Crystal & Symmetry & System & Method & Remark & Result \\
\hline
AgAlO2 & P63/mmc & (10-10) surface, 5.0 Å film & r2SCAN meta-GGA & - & electron affinity χ 3.66 eV \\
Fe$_3$As & No. 221 & - & HSEsol & - & total magnetic moment per atom 2.19 μ_B/atom \\
ilmenite-type NaMnCl$_3$ & - & (10-11)-oriented surface, 16.2-Å-thick slab & DFT (PBEsol) & - & ionisation energy 5.23 eV \\
La$_4$Ir$_3$Cu & No. 25 & neutral point defect Va$_\text{Ir}$ (site 1 of 3), 32-atom simulation cell, with respect to the elemental phases & optB88-vdW & doubtful: it includes the strain energy of another functional's geometry & formation enthalpy 1.04 eV \\